Formula  Symmetry  System  Theory  Remark  Result
gas-phase reaction Al(N(CH3)2)I2 → Al(N(CH3)2)I + I  -  -  a collision-limit estimate on CCSD(T)//PBE0-D3(BJ) with Lindemann falloff  not checked against measurements  log10 of an upper bound on the rate constant in s⁻¹ at 300 °C, in 100 Pa of N2 -14.2
clean ruthenium (0001) surface  -  reaction [C4H9N]H* + Ru(EtCp)2 → [C4H9N]Ru(EtCp)* + EtCpH (Ru(EtCp)2 = bis(ethylcyclopentadienyl)ruthenium) at a full inhibitor layer of butylamine (bound by BuNH2 → C4H10N* + ½ H2; 2.5 per nm²), 1.57 nm² cell  optB88-vdW//r2SCAN+rVV10  not checked against measurements; the separated products may be too high  reaction energy from the separated reactants to the separated products 2.16 eV
gas-phase reaction CH2CHNH2 → CH2CH + NH2  -  -  a collision-limit estimate on r2SCAN-D4//PBE0-D3(BJ) with Lindemann falloff  not checked against measurements  log10 of an upper bound on the rate constant in s⁻¹ at 300 °C, in 100 Pa of N2 -18.9
Ni2Al3  P-3m1, #164  off-center O on the Ni site  RPBE + defect scattering theory  not checked against measurements; another form has nearly the same energy  isotropic average of the dilute-limit defect resistivity per at.% 23.5 μΩ cm per at.%
gaseous bis(1-dimethylamino-2-methyl-2-propoxo)tin (Sn(dmamp)2)  -  C atom (bonded to 3 H and C; one of 4 alike), isolated molecule  HSE06 ΔSCF on r2SCAN+rVV10 geometries  -  vacuum-referenced C 1s core-level binding energy calibrated against one experimental peak 289.73 eV; XPS chemical shift of C 1s vs. C bonded to 4 H in CH4(g) -1.11 eV
aqueous cleavage of the Sb-O bond of Sb(OH)2-OSb(OH)2 (a cluster model of the native oxide of a III-V compound of Sb) by OH⁻  -  3 further explicit waters, etchant at 1 mol/L, associative path  ωB97M-V/C-PCM//B3LYP-D4  this method missed its lab check  free energy of activation ΔG_act (25 °C, max. rise from reactants or any prior minimum) 29.6 kJ/mol; log10 of the per-bond transition state theory rate in s⁻¹ at 25 °C in 1 M etchant 7.6
Si(111) with a full top-site H termination (one H per top Si atom) after adsorbing 3.5 HCl per nm²  -  reaction HCl(g) → HCl(surface, split or whole), 1.15 nm² cell  RPA@PBEsol//r2SCAN+rVV10  r2SCAN+rVV10 missed its lab check on metals; a rebuilt layer, which a real surface needn't reach  average ΔE of reaction over the coverage range from zero to the present coverage -0.56 eV
amorphous In-Ga oxide (In:Ga = 3:1)  -  In atom (with a share of the trapped electrons; neighbours O at 2.12, 2.12, 2.20 and 2.30 Å; nearest metal In at 2.84 Å; 4.92 Å from the defect) at interstitial H (charge -1; as a hydroxyl; nearest metals In at 2.6 Å, In at 2.7 Å, In at 2.8 Å, In at 2.9 Å and In at 3.1 Å)  r2SCAN ΔSCF  not checked against measurements; a learned potential made the glass; it may ionize in a larger cell; metals trap two of the electrons, and in HSE06 such forms are almost never as stable as charge +1; without the cell's charged background, about 0.2 eV higher per unit of positive charge  In 3d binding energy relative to the average for indium in the defect-free film -0.25 eV
oxidation of the Ge–H bond in the germanium cluster model GeH(GeH3)F-H by HO2⁻ in water  -  3 further explicit waters, etchant at 1 mol/L, multistep oxidation  ωB97M-V/C-PCM//B3LYP-D4  this method missed its lab check; probably too high, as this functional overestimates saddles with a long O-O bond; ωB97M-V's barriers for Ge and SiGe are far above those from measured etch rates  free energy of activation ΔG_act (25 °C, max. rise from reactants or any prior minimum) 119.8 kJ/mol; log10 of the per-bond transition state theory rate in s⁻¹ at 25 °C in 1 M etchant -8.2
non-crystalline HfO2 with 6.7 surface OH groups per square nanometer  -  trichloro(cyclopentadienyl)hafnium adsorbed on a full inhibitor layer of bis(dimethylamino)dimethylsilane (bound by SiMe2(NMe2)2 + H* → SiC4H12N* + C2H7N; 1.7 per nm²), less one molecule per cell,, 1.19 nm² cell  r2SCAN+rVV10  one patch of a glass that a learned potential made  d(Cl_ads–H_surf), shortest 2.10 angstrom; d(Cl_ads–Hf_surf), shortest 3.04 angstrom; d(Hf_ads–O_surf), shortest 2.02 angstrom; precursor Hf height above the top non-hydrogen atom of the undisturbed layer -3.0 angstrom; net QTAIM (Bader) charge of the adsorbed species -0.15 e
amorphous In-Ga-Zn oxide (In:Ga:Zn = 2:1:2)  -  O atom (bonded to 3 In and 1 Zn; to 2 In and 1 Zn without the defect; 2.45 Å from the defect) at interstitial H (charge -1; as H on metal; nearest metals In at 1.9 Å, In at 2.0 Å, Zn at 3.1 Å, Zn at 3.2 Å and In at 3.3 Å)  r2SCAN meta-GGA  not checked against measurements; a learned potential made the glass; the structure isn't a minimum in HSE06; usually not the lowest form at this charge; without the cell's charged background, about 0.2 eV higher per unit of positive charge; with the core hole its sign may differ  O 1s binding energy shift in the initial-state approximation, relative to the O mean in the pristine film -0.56 eV; ΔEB(O 1s, initial state) with respect to the same site in the defect-free cell 0.08 eV
isolated system of one neutral aluminum atom and one neutral antimony atom  -  lowest electronic state found, classical scattering by the repulsive part of the potential, by centre-of-mass energy  scalar-relativistic MP2  not checked against measurements; the basis may hold a barely bound electron too tightly  transport cross section at 3000 eV 0.566 Å²